Computed values

r²SCAN run on InMnPd₂ in Fm3̄m, (1 1 0) facet, 4.5-Å-thick slab finished: near-E_F spin polarization = -3.20 %, largest local spin magnetic moment μ_spin = 4.419 μB